Formula & Symmetry & System & Functional & Remark & Surface energy [J/m2] \\
\hline
Sr3SiO & Pnma & (110) surface & r2SCAN+rVV10 & - & 0.95 \\
In3AsSe3 & Cm & (20-1) surface & r2SCAN & may be polar & 0.45 \\
(0001)-oriented ScTaGe surface & P$\bar{6}$2m, #189 & - & r2SCAN & - & 1.94 \\
(010)-oriented tin tungstate surface & Pbcn, #60 & - & r2SCAN+rVV10 & - & 0.28 \\
Ti3Os2Cd2 & I4/mmm & (001) surface & r2SCAN & - & 0.69 \\
ErNi4P2 & P42/mnm & (201) surface, no spin & r2SCAN & - & 1.78 \\
(111)-oriented Bi$_3$IrO$_6$ surface & Ia$\bar{3}$, #206 & - & r2SCAN & - & 0.29 \\
SmPd2Pb & P63/mmc & (11-21) surface & r2SCAN & - & 1.12 \\
(101)-oriented Li$_2$MgSnSe$_4$ surface & I$\bar{4}$, #82 & - & r2SCAN+rVV10 & may be polar & 0.59 \\
(221)-oriented LuNi surface & Pm$\bar{3}$m, #221 & non-spin-polarized & r2SCAN & - & 1.49 \\
(103)-oriented NdAgCl$_4$ surface & I4$_1$/a, #88 & - & r2SCAN+rVV10 & perhaps lowered by a distortion & 0.36 \\
(20$\bar{1}$)-oriented KCr$_3$Ir$_2$S$_8$ surface & C2/m, #12 & - & r2SCAN & may be polar & 0.66 \\
B13C2 & R-3m & (0001) surface & r2SCAN & - & 2.54 \\
(010)-oriented magnesium ferrite surface & P2/c, #13 & - & r2SCAN & - & 1.72 \\
(001)-oriented LuAgS$_2$ surface & Pnma, #62 & - & r2SCAN & perhaps lowered by a distortion & 0.64 \\
(102)-oriented Sc$_2$CoGa surface & P4/mmm, #123 & - & r2SCAN & - & 1.59 \\